When subsurface interstitial H under the Ru(10-11) surface (the most weakly bound atom of an adsorbed layer of 15.1 H atoms/nm² (10 per cell), with the others left on the surface, most stable site up to 2.15 Å deep) is calculated with rev-vdW-DF2, the ν_min(H) (lowest of 3 modes, fixed host) is 926 cm-1, the second lowest of the three H normal-mode frequencies in a rigid host is 998 cm-1 and the H vibrational frequency (highest of three modes, frozen lattice) is 1075 cm-1.
When a surface Ge atom (bonded to 3 Ge, and to C of the adsorbate; 0.6 Å below the adsorbate-free surface's top heavy atom) beside intact adsorbed pyrrole on bare (100)-oriented germanium surface with asymmetric dimers in a primitive (2×2) pattern (adsorbate coverage of 0.78 per nm²) is calculated with HSE06 ΔSCF on r²SCAN+rVV10 geometries (remark: a 3p hole stands in for the 3d one), the binding energy E_b of the germanium 3d5/2 level with respect to the vacuum level of the surface without adsorbates (calibrated to one measured line) is 34.16 eV and the binding energy offset of the germanium 3d5/2 photoemission peak from the substrate's own peak is 0.33 eV.
We ran BEEF-vdW on rev-vdW-DF2 geometries on an ordered monolayer of the carboxylic acid C12H22O2 (R-COOH → RCOO* + H*, R = undec-10-enyl, H* on a surface anion) on clean rutile SnO2 (110) surface (remark: not checked against measurements; sensitive to the slab's thickness; a small difference, which magnifies errors) and found that its reaction energy ΔE_r per molecule inserted into the monolayer (from 2.33 to 3.11 molecules/nm², negative if downhill) is -2.3 eV.
We ran TASK on a Ge vacancy near the Al2O3/Ge(001) interface (on the Ge side, 7.6 Å from interface 1 (Al2O3 on the top (001) face of Ge), site with 4 Ge nearest neighbors) (remark: one site in one model; a nearby site is lower; a lower state of another sort isn't counted; not converged with the cell's size; the same calculation in HSE06 missed its lab check) and found that its energy of the -2/-3 charge transition level above the valence-band maximum of germanium is 0.59 eV.
We ran LAK on r²SCAN geometries on an O atom (bonded to 1 In and 2 Ga; 2.66 Å from the defect) at an O vacancy (charge +2; the missing O was bonded to 3 Ga; nearest metals Ga at 2.1 Å, Ga at 2.4 Å, Ga at 2.5 Å, In at 3.2 Å and Ga at 3.3 Å) in amorphous In-Ga oxide (In:Ga = 1:2) (remark: such values missed their lab check; a learned potential made the glass) and found that its ¹⁷O QCC (C_Q) is 5.04 MHz.
We ran r²SCAN+rVV10//rev-vdW-DF2 on the decomposition of surface-bound CH2C(O)CHCO to surface-bound CHC(O)CHCO and hydrogen adatom on Rh(100) (remark: not checked against measurements) and found that its reaction energy for separately adsorbed reactants and products is 0.39 eV.
When an ordered monolayer of the alcohol C12H26O (R-OH → RO* + H*, R = dodecyl, H* on a surface anion) on clean rutile TiO2 (110) surface is calculated with BEEF-vdW on rev-vdW-DF2 geometries (remark: this kind of calculation missed its lab check; sensitive to the slab's thickness; at one density or more, not every molecule is bonded to the surface; at one density or more, protons moved, so the layer isn't quite the equation's product), the optimal packing density among 2.61, 3.49 and 5.23 (lowest energy per molecule) is 3.49 molecules/nm².
We ran PBEsol on the SnS-type monolayer Sn2SSe with Sn and S in the upper half and Sn and Se in the lower half (diagonal-polar structure, own optimized cell) (remark: not checked against measurements) and found that its ΔE vs. the polar structure is 3.04 meV per 4-atom cell.
We ran HSE06 on a W–Mg defect pair (WHf–MgHf) in ordered Hf0.5Zr0.5O2 in Pc, No. 7 (polar orthorhombic phase, Hf and Zr in alternate (001) planes, charge +1, spin 1/2, about C1 symmetry, nucleus: O with 1 Mg at 2.10 Å, 1 Hf at 2.28 Å and 1 Zr at 2.28 Å, with the most spin) and found that its p contribution to the site's PAW-sphere spin magnetisation is 0.696 electrons.
We ran r²SCAN+rVV10 on ZrO2 in the tetragonal P42/nmc phase with 3.12% germanium and 3.12% tin substitution on the cation sublattice (stress-free, Zr30GeSnO64 SQS supercell, one configuration) (remark: not checked against measurements) and found that its smallest pseudocubic lattice constant is 5.077 Å, its intermediate pseudocubic lattice parameter is 5.078 Å and its largest of the three pseudocubic cell lengths is 5.211 Å.
We ran HSE06 on r²SCAN+rVV10 geometries on polar orthorhombic (Pca21) HfO2 with Mg on 6.25% of the cation sites and compensating vacancies on 3.12% of the O sites ((111) film, -2% epitaxial strain, one Hf30Mg2O62 SQS supercell) (remark: not checked against measurements) and found that its calculated E_gap (counting any defect levels) is 5.48 eV.
When a vacancy–Mo defect pair (VIn–MoIn) in bixbyite In2O3 (on In bonded to 6 O at 2.18 Å on average and In bonded to 6 O at 2.19 Å on average, magnetization 1 μB per cell at charge +1 and 0 μB per cell at charge 0) is calculated with DD-r²SCAN (remark: one charge is never the lowest (negative U)), the offset ΔQ of the potential energy curve minima for charge states +1 and 0 is 3.01 amu^½ Å and the largest atomic displacement between the +1 and 0 charge states is 0.17 Å.
When perovskite-type CaTiO3 in which sodium replaces 1 of the calcium atoms and niobium replaces 1 of the titanium atoms in 8 formula units (one quasi-random structure, cell and atomic positions fully optimized) is calculated with PBEsol (remark: not checked against measurements; the perovskite cell's tilts and polarity may come from its cation order), the E − 0.875 E(perovskite CaTiO3) − 0.125 E(perovskite NaNbO3) is 21.6 meV per formula unit.
When the etch step (*N)Si(OH)3 + H2O(g) → *NH + Si(OH)4(g) (H2O breaking the last Si-N back bond, with a neighbouring group of the surface as the proton's relay; once the site has reacted with 2 H2O) on β-Si3N4(0001) (NH2: 6.0 nm⁻², NH: 6.0 nm⁻²) (in-plane cell area of 1.50 nm²) is calculated with transition-state theory on rev-vdW-DF2//r²SCAN+rVV10 (remark: r2SCAN+rVV10 missed its lab check on barriers; a lower path may exist), the log10(r/s⁻¹) for barrier crossing per vacant site from the gas at 1 Torr and 25 °C is -14.3, the log10(r/s⁻¹) for barrier crossing per vacant site from the gas at 1 Torr and 250 °C is -6.1, the log10(r/s⁻¹) for barrier crossing per vacant site from the gas at 1 Torr and 600 °C is -1.5, the log10 k (k in s⁻¹, reaction from the adsorbed state, 25 °C) is -12.8, the log10 k (k in s⁻¹, reaction from the adsorbed state, 250 °C) is -0.6 and the log10 k (k in s⁻¹, reaction from the adsorbed state, 600 °C) is 6.0.
When the reaction AlH3(N(CH3)3)* → AlH3* + N(CH3)3* on Ir(111) precovered with 3.1 acac per nm² (1.61 nm² cell, acac: acetylacetonate) is calculated with r²SCAN+rVV10//rev-vdW-DF2 (remark: the same calculation in rev-vdW-DF2 missed its lab check on clean surfaces' barriers; the layer has a lower arrangement that the search missed; the barrier may be far too high, as the path may not begin at the reactant's lowest pose; the layer rearranges into a higher form than its reference, and a lower one may exist; the search may have missed a lower arrangement of the layer; any barrier to entering the layer is left out; only an estimate, as no saddle converged), the transition-state energy relative to the gas-phase reactant is -2.36 eV.
When Zn at the La position (ZnLa) in hexagonal La2O3 (charge +2, spin 3/2, about C3v symmetry, nucleus: O with 5 La at 2.69 to 2.77 Å and 3 O at 2.95 to 3.08 Å, with the most spin, mean of 3 alike) is calculated with PBEsol on HSE06 geometries (remark: a lower, rearranged state exists; the ground state is unsure), the isotropic ¹⁷O hyperfine constant A_iso is -6.59 MHz, the anisotropic ¹⁷O hyperfine coupling constant b (A∥ = a + 2b) is -26.6 MHz, the ¹⁷O NQCC is -9.50 MHz and the spin density integrated over the atom's Voronoi cell is 0.582 electrons.
When a Zn–Te defect pair (ZnSi–TeSi) in c-Si (charge 0, atom: Te with 3 Si at 2.59 Å and 1 Zn at 2.67 Å, part of the defect) is calculated with HSE06 ΔSCF on r²SCAN geometries (remark: such values missed their lab check, which had only other elements; one k-point can split like atoms by about 0.3 eV), the Te 3d XPS chemical shift vs. Te on the Si site (q = +2) is -1.02 eV.
When CHCOH on Al/Cu-terminated η2-CuAl(001) (axis setting b < c < a) is calculated with detailed balance with unit sticking on rev-vdW-DF2 (remark: this method missed its lab check on binding energies), the log10 of the rate constant for desorption in s⁻¹ at 200 °C is -9.4, the log10 of the rate constant for desorption in s⁻¹ at 300 °C is -4.7 and the log10 of the rate constant for desorption in s⁻¹ at 400 °C is -1.4.
We ran HSE06 on r²SCAN geometries on the O atom (of those within 4 Å) whose 1s level changes most at interstitial H (charge -1) in amorphous oxide with a metal composition of In:Ga:Zn = 5:1:6 (remark: such values missed their lab check; a learned potential made the glass; some sites include a lasting rearrangement of the glass; most sites probably have a lower form) and found that its ¹⁷O NMR quadrupolar coupling magnitude abs(C_Q), averaged over 28 sites is 3.34 MHz, its smallest absolute ¹⁷O quadrupole coupling constant C_Q among 28 sites is 1.14 MHz, its greatest magnitude of C_Q = e²qQ/h for ¹⁷O among 28 sites is 5.81 MHz, its ¹⁷O C_Q magnitude std. dev. (1σ, 28 sites) is 1.22 MHz and its site-averaged magnitude of C_Q for ¹⁷O coordinated to 1 In and 3 Zn (5 sites) is 2.75 MHz.
We ran transition-state theory on RPBE with PBEsol's prefactor on a single Cr adatom at a B step (with a triangular microfacet) of Hf(0001) (remark: the same calculation in r2SCAN+rVV10 missed its lab check on barriers; the search for paths was incomplete; a saddle lies slightly off the traced path; the prefactor is assumed, and may be tenfold off) and found that its per-path rate constant for interlayer exchange down the step at 25 °C is 11 s⁻¹, its per-path rate constant for interlayer exchange down the step at 100 °C is 2000 s⁻¹, its per-path rate constant for interlayer exchange down the step at 250 °C is 730000 s⁻¹ and its per-path rate constant for interlayer exchange down the step at 400 °C is 2e+07 s⁻¹.
When an O atom (bonded to C and Si, and to 2 W of the surface) of intact adsorbed Si(OEt)4 on bare W(110) slab (adsorbate coverage of 0.88 per nm²) is calculated with PBEsol ΔSCF on r²SCAN+rVV10 geometries (remark: not checked against measurements; partly dissociated, with a bond stretched by over 18%; at best metastable, as a reacted form is lower), the core-level O 1s binding-energy shift (relative to O bonded to C and Si in gaseous Si(OEt)4, after adding the adsorbate-free surface's work function) is -0.38 eV.
When outward diffusion of B at the Si/Ti-terminated TiSi(210) surface (axes b < c < a, 1.0 B atoms/nm², from its most stable site 2.15 to 4.3 Å deep to that up to 2.15 Å deep) is calculated with RPBE on rescaled rev-vdW-DF2 geometries (remark: not checked against measurements), the overall barrier height excluding zero-point energy is 1.80 eV.
We ran PBEsol on r²SCAN geometries on germanium in place of an zirconium atom in amorphous Zr41Si11N48 (average over sites) (remark: not checked against measurements; a learned potential made the glass; other atoms move most in some hops; sites were chosen for an easy hop of the host's atom) and found that its activation barrier for a jump into an adjacent vacant Zr site is 1.09 eV.
When the Ni(CH2CHCH2)2/NiAl(110) adsorption system (Al/Ni-terminated, 12.8 Al/nm² preadsorbed) (A = 0.94 nm²) is calculated with optB88-vdW//rev-vdW-DF2 (remark: the same calculation in rev-vdW-DF2 missed its lab check on clean surfaces; the surface itself rearranges; it binds differently on the clean surface), the change in adsorption energy relative to the clean surface (positive = weaker binding) is -1.10 eV.
We ran HSE06 on Hg at the Hf position (HgHf) in monoclinic HfO2 in P2_1/c, No. 14 (charge -3, spin 1/2, about C1 symmetry, nucleus: O with 3 Hf at 2.07 to 2.16 Å, 2.64 Å from the atom with the most spin) (remark: this charge is never the stable one) and found that its ¹⁷O principal hyperfine coupling constant (smallest in magnitude) is -42.2 MHz, its ¹⁷O principal hyperfine coupling constant (middle by magnitude) is -42.5 MHz, its oxygen-17 hyperfine interaction tensor eigenvalue farthest from zero is -56.9 MHz and its core contribution to the ¹⁷O Fermi contact term is 3.15 MHz.
We ran r²SCAN+rVV10//rev-vdW-DF2 on the reaction Al(N(CH3)2)(Me-amd)* → Al(N(CH3)2)* + Me-amd* on Al/Cu-terminated θ-CuAl2(101) (Me-amd: N,N'-dimethylacetamidinate) (remark: this method puts whole depositions too far uphill) and found that its reaction energy for separately adsorbed reactants and products is 0.45 eV.
We ran HSE06 on r²SCAN geometries on an O atom (bonded to 3 In; 3.85 Å from the defect) at interstitial H (charge -1; as H on metal; nearest metals Ga at 1.7 Å, In at 1.8 Å, Ga at 2.7 Å, In at 3.1 Å and Ga at 3.3 Å) in amorphous In-Ga oxide (In:Ga = 1:1) (remark: such values missed their lab check; a learned potential made the glass; usually not the lowest form at this charge; includes a lasting rearrangement of the glass) and found that its ¹⁷O QCC (C_Q) is 5.69 MHz.
When a Ti atom (bonded to 5 N at 1.93 to 2.14 Å; 2.3 Å from the defect's centre; 0.3 Å into the electrode from the electrode's outer plane) at an O vacancy (2.1 Å into the amorphous Al2O3 from the electrode's outer plane) in a stack of a-Al2O3 between two TiN(001) contacts (5.2 extra O/nm²) is calculated with r²SCAN ΔSCF (remark: atoms' shifts narrowly missed their lab check; one small model of the interface; the stack has a lower, rebuilt form), the Ti 2p3/2 core-electron binding energy (CEBE) from the Fermi level, with one-line calibration to experiment is 455.30 eV and the ΔBE of Ti 2p (reference: mean line inside the electrode, defect absent) is 0.27 eV.
We ran LAK on r²SCAN geometries on an O atom (bonded to 2 In and 3 Zn; 3.25 Å from the defect) at an O vacancy holding one H (charge +1; as H on metal; the missing O was bonded to 4 Zn; nearest metals Zn at 1.9 Å, Zn at 1.9 Å, Zn at 2.4 Å, Zn at 3.1 Å and Zn at 3.2 Å) in amorphous In-Zn oxide (In:Zn = 1:2) (remark: such values missed their lab check; a learned potential made the glass) and found that its ¹⁷O QCC (C_Q) is -2.07 MHz.
We ran PBEsol on Pd_4/c-TaN(100) (clean surface, distorted cubic substrate) (most stable structure that is 3D or stands on the surface) (remark: a soft, vacancy-free slab, unlike the real crystal) and found that its minimum Pd-Pd interatomic distance in the cluster is 2.55 Å, its d_min to surface N is 2.03 Å, its cluster charge by Bader (QTAIM) partitioning is -0.90 e, its cluster-projected net spin moment, Hirshfeld scheme is 0.0 μB and its cluster/support interaction energy with the isolated cluster kept at its adsorbed geometry (positive for attraction) is 7.76 eV.
We ran r²SCAN on HSE06 geometries on Na at the Al position (NaAl) in alpha-Al2O3 (charge 0, spin 1, about C1 symmetry, nucleus: O with 4 Al at 1.87 to 2.03 Å, 2.18 Å from the atom with the most spin) and found that its ¹⁷O NQCC is -4.56 MHz and its spin density integrated over the atom's Voronoi cell is 0.266 electrons.
We ran HSE06 on r²SCAN+rVV10 geometries on polar orthorhombic (Pca21) ZrO2 with Sr on 6.25% of the cation sites and Nb on 12.5% of the cation sites (stress-free, single Zr26Nb4Sr2O64 special quasirandom structure, collective polarization reversal through the nonpolar tetragonal intermediate) (remark: the tetragonal structure is distorted) and found that its calculated E_gap (at the transition state) is 4.50 eV.